Computed values

| Compound | Theory | Remark | AF thermal conductivity at room temperature [W/mK] | Thermal diffusivity coefficient at room temperature [mm²/s] |
|---|---|---|---|---|
| a-Ti22Hf8.5Y3.4O66.1 | r2SCAN+rVV10 | a learned potential made the glass; this method failed its lab check; its conductivities tend to be low | 0.984 | 0.378 |